| Compound | System | Theory | Remark | Nuclear quadrupole coupling constant C_Q of ¹⁷O [MHz] |
|---|---|---|---|---|
| amorphous form of InGaZnO4 | O atom (bonded to 1 In and 2 Ga; 3.91 Å from the defect) at an O vacancy holding two H (charge 0; as two H on metals; the missing O was bonded to 2 Ga and 1 Zn; nearest metals Ga at 1.7 Å, Ga at 1.9 Å, Zn at 2.0 Å, Zn at 3.8 Å and In at 3.9 Å) | LAK on r2SCAN geometries | such values missed their lab check; a learned potential made the glass | 4.65 |